gas-phase ion-pair formation e⁻ + MoCl3(NCMe) → MoCl3⁻ + MeCN⁺ + e⁻, NCMe: acetonitrile by PBE0-D3(BJ)//ωB97X-D3(BJ) (remark: not checked against measurements) -> thermochemical threshold at 0 K 10.20 eV
p(2×2)-O/Ir(111) (0.25 ML, fcc hollow), C atom (bonded to H, 2 C and Ru; one of 9 alike) of intact adsorbed RuCp2, coverage 0.98 per nm² by r2SCAN+rVV10 (remark: partly dissociated, with a bond stretched by over 18%) -> r(C-H) 1.08 angstrom, length of the shortest carbon–carbon bond 1.42 angstrom, largest bond length d(C–C) 1.43 angstrom, r(C-Ru) 2.21 angstrom, z coordinate relative to the highest non-hydrogen atom of the slab without adsorbate 3.6 angstrom